[DFT (PBEsol)] KNaGeF6 [F-43m], -0.5% biaxial strain in the (001) plane: energy relative to the unstrained structure = 0.402 meV per atom, mean in-plane stress σ_∥ (positive = tensile) = -0.425 GPa
[DFT (LDA)] VBr2 (vanadium dibromide) [P-3m1] (remark: not the ground state; doubtful): electron effective mass = 0.86 m0